Computed values

FeIr7 (space group Fm-3m), at 15 GPa
functional: BEEF-vdW
remark: not the ground state
net magnetization: 0.48 μ_B/atom

Mn₂As (space group No. 129)
functional: DFT-r2SCAN
net magnetization: 2.49 μ_B/atom

Cr₅Pt (space group No. 65)
functional: AM05
remark: doubtful
net magnetization: 0.52 μ_B/atom

Co₂AlSi (space group No. 123)
functional: DFT-PBEsol
net magnetization: 0.27 μ_B/atom

TiMnRu₂ (space group No. 123)
functional: AM05
net magnetization: 0.79 μ_B/atom

CaHgNi₄ (space group No. 216)
functional: LAK
net magnetization: 0.26 μ_B/atom

TmLa₂O₄I (space group No. 123)
functional: DFT-HSE06
net magnetization: 0.25 μ_B/atom

Fe₄Pd₆ZnAg (space group No. 139)
functional: PBEsol+SOC
net magnetization: 1.14 μ_B/atom

TiCo₄Au (space group No. 216)
functional: r2SCAN+rVV10
remark: doubtful
net magnetization: 0.99 μ_B/atom

FeB (space group No. 63), biaxially strained by +2.4% in the (001) plane
functional: DFT-PBEsol
net magnetization: 0.66 μ_B/atom
experiment: unstrained FeB (Pnma): saturation moment per atom = 0.56 μB (extrapolated to 0 K)

La₂FeAlO₆ (space group No. 87), biaxially strained by -1.5% in the (001) plane
functional: DFT-HSE06
remark: not the ground state; doubtful: two programs disagree under PBEsol
net magnetization: 0.50 μ_B/atom

CoAlRuCu (space group I4/mmm)
functional: PBEsol+SOC
net magnetization: 0.43 μ_B/atom